DFT results

| Formula | Symmetry | Theory | Result |
|---|---|---|---|
| Y2TeSe2 | Immm | r2SCAN+rVV10 | average self-force constant of Y 117 N/m; average self-force constant of Te 82 N/m; average self-force constant of Se 101 N/m |
| Sr2MgIrO6 | I4/m | r²SCAN | average self-force constant of Sr 92 N/m; average self-force constant of Mg 172 N/m; average self-force constant of Ir 790 N/m; average self-force constant of O 201 N/m |
| orthorhombic CaNbO3 | - | r²SCAN | average self-force constant of Ca 88 N/m; average self-force constant of Nb 390 N/m; average self-force constant of O 168 N/m |
| Bi2ZnO6 | P-31m | r²SCAN | average self-force constant of Bi 434 N/m; average self-force constant of Zn 66 N/m; average self-force constant of O 173 N/m |
| Ca2GaAlO5 | Ima2 | r²SCAN | average self-force constant of Ca 156 N/m; average self-force constant of Ga 373 N/m; average self-force constant of Al 289 N/m; average self-force constant of O 215 N/m |
| Li4Ta3NbO12 | R3 | r²SCAN | average self-force constant of Li 49 N/m; average self-force constant of Ta 525 N/m; average self-force constant of Nb 491 N/m; average self-force constant of O 227 N/m |
| KHC3O2 | P21/c | r²SCAN | average self-force constant of K 41 N/m; average self-force constant of H 219 N/m; average self-force constant of C 777 N/m; average self-force constant of O 394 N/m |
| FeAs4 | C2/m | r²SCAN | average self-force constant of Fe 239 N/m; average self-force constant of As 184 N/m |